GGA-PBE predicts that Sc2TaNbO8 (Cm) (remark: doubtful: the cell and its end members may not have kept one structure) has an energy of mixing from ScTaO4 and ScNbO4 in the Cmc21 structure of 1.410 meV/atom.